DFT results

formula & space group & system & functional & remark & result \\
\hline
porous OSG low-k dielectric (SiCOH) with Si:CH3 = 3:2 (represented by Si27C18O45H54) & - & reaction Si-O + HCl → Si-Cl + H-O of one molecule with one Si-O bond, at the bond with the lowest transition state found & rev-vdW-DF2 on r2SCAN+rVV10 geometries & barely checked against measurements; the glass is a bond-switching model; probably about 0.2 eV too low, to judge by coupled cluster on molecules; a higher saddle may lie on the way & ETS − E(lowest state of the molecule beside the bond) 1.25 eV \\
SiO2 on Si(001) under 1.5% biaxial tension & - & O atom (bonded to 2 Si at 1.61 to 1.64 Å with an angle of 165°; 1.6 Å from the defect's centre; 0.3 Å into the amorphous SiO2 from the interface) at a Si dangling bond (backed by two Si and one O) (charge 0; spin moment 1 μB; 0.8 Å into the Si from the interface) in a stack & PBEsol ΔSCF on HSE06 geometries & atoms' shifts narrowly missed their lab check; one small model of the interface; the mean of any spin-split line & XPS binding-energy shift of O 1s from the same atom's defect-free value -0.05 eV \\
H loss from CHNH* to give HCN* and H* on the Si-terminated (10-11) facet of hexagonal-phase MoSi2 & - & - & RPBE//rev-vdW-DF2 & - & Ea from the adsorbed reactant 1.21 eV \\
bare W(110) & - & ordered monolayer of the alkyne C12H5F17 (R-C≡CH → RCC* + ½ H2, R = 1H,1H,2H,2H-perfluorodecyl), 3.54 molecules per nm², 1 per cell & rev-vdW-DF2 & - & number of gauche dihedrals in the tail chains 0 per cell; number of adsorbate–surface bonds averaged over the molecules 6 per molecule; bond length ⟨r(C_mol–W_surf)⟩ 2.21 Å \\
gas-phase protolysis Ni(CH2CHCH2)Cp + CH3OH → Ni(CH2CHCH2)(CH3O) + CpH & - & - & ωB97X-D3(BJ) & - & first reactant's reacting Ni–C bond length 2.08 Å; MBO(Ni–C) for the reacting bond in the first reactant 1.74; Hirshfeld charge q_Ni in reactant 1 0.10 e; r(H-O) for the reacting bond of reactant 2 0.96 Å; H–O Mayer bond order in the second reactant (reacting bond) 0.98 \\
monoclinic HfO2 & P21/c & Tc on Hf's site, in its lowest form at each charge & HSE06 & the supercell may bias an open shell's anisotropy; not checked against measurements & ΔEf (q = 0) at a hydrostatic volume change ΔV/V0 = -1.5% -25 meV; ΔEf (q = 0) at a hydrostatic volume change ΔV/V0 = +1.5% 31 meV; change in defect formation energy at -2% biaxial strain in the (001) plane for charge state 0 -183 meV; change in defect formation energy at +2% biaxial strain in the (001) plane for charge state 0 149 meV; formation energy relative to the unstrained crystal at -1% strain under [100] uniaxial stress, defect charge 0 -2 meV; formation energy relative to the unstrained crystal at +1% strain under [100] uniaxial stress, defect charge 0 4 meV \\
clean α-Al2O3(0001) surface & - & ordered monolayer of the sulfonic acid C12H26O3S (R-SO3H → RSO3* + H*, R = dodecyl, H* on a surface anion), 2.56 molecules per nm², 1 per cell & optB88-vdW on rev-vdW-DF2 geometries & not checked against measurements & SAM formation energy per molecule vs the unfunctionalized surface and gas-phase precursor (negative if exothermic) -4.29 eV \\
thermal ALD Ir on Ir(211) (precursor: IrCp(CO)2, reactant: N2H4) & - & doses: 10 Pa for 2 s then 100 Pa for 10 s, with 5 s purges & a mean-field microkinetic model on RPBE//rev-vdW-DF2 (worse than guessing on published processes) & this model missed its lab check; every site acts as a step edge in the model; the precursor already loosens a ligand as it lands; the model has no sink for the precursor's carbon, so any that stays limits growth; no growth of Ir, with solid C favoured; that may be false, as this functional puts deposition too far uphill; not yet steady; may be a numerical spike & net per-cycle Ir growth at 200 °C 0.14 atoms/nm² \\
amorphous Si3N4, surface groups: 4.3 NH2/nm² + 4.3 NH/nm² & - & reaction Mo(CO)6 → Mo(CO)5* + CO at a full inhibitor layer of 2,2,6,6-tetramethyl-3,5-heptanedione (enol) (bound by Hthd + NH2* → C11H19O2* + NH3; 1.7 per nm²), 1.16 nm² cell & optB88-vdW//r2SCAN+rVV10 & not checked against measurements; from a constrained structure, not a true saddle; its edge-sharing tetrahedra may be unusually reactive; one patch of a glass that a learned potential made; the slab has a lower form & transition-state energy referenced to the reactants at infinite separation 5.04 eV; barrier height measured from the adsorbed state 5.63 eV; ΔETS = ETS(with inhibitor) − ETS(without inhibitor), best site on each surface 4.61 eV \\
the aqueous cleavage of the Si-F bond of SiH(SiH3)2-F (a cluster model of silicon after a halogen's etch) by water (helped by HF) & - & 3 further explicit waters, etchant at 1 mol/L, direct path with no adduct & DLPNO-CCSD(T)/CBS//B3LYP-D4 plus ωB97M-V/SMD solvation & this method missed its lab check & Gibbs energy of activation at 25 °C taken as the largest increase from the reactants or any preceding minimum 85.7 kJ mol⁻¹; log10(k_Eyring/s⁻¹) per bond at 25 °C with 1 mol/L etchant -2.2 \\
a-Al2O3/a-InGaZn4O7 stack & - & O atom (bonded to 1 Si at 1.65 Å, 1 Ga at 1.90 Å and 1 Zn at 2.17 Å; bonded to the added Si; 3.9 Å into the amorphous InGaZn4O7 from the interface) at Si on Zn's site with added H (charge +1; 2.6 Å into the amorphous InGaZn4O7 from the interface) in a stack & r2SCAN ΔSCF on HSE06 geometries & atoms' shifts narrowly missed their lab check; one small model of the interface; includes a wider rearrangement of the stack & ΔBE(O 1s) vs. the interior mean of defect-free amorphous InGaZn4O7 1.98 eV \\
bare TiN(100) & - & full inhibitor layer of acetylacetone (enol) (bound by Hacac → C5H7O2* + ½ H2), 1.78 nm² cell, 3.4 molecules per nm² & rev-vdW-DF2//r2SCAN+rVV10 & r2SCAN+rVV10 missed its lab check on layers' densities and losses; its electronic state is in doubt & mean ΔE_rxn per molecule -1.92 eV; reaction energy for refilling the vacancy left by the most weakly bound molecule -1.67 eV \\